PET-MAD-S 1.6 (machine-learned potential) predicts that orthorhombic Nb3 Pd2 Zr5 (space group Amm2) (remark: doubtful: the cell and its end members may not have kept one structure) has an excess enthalpy over a mechanical mixture of Fmmm Nb4Pd and Fmmm Zr4Pd of 99.37 meV/atom.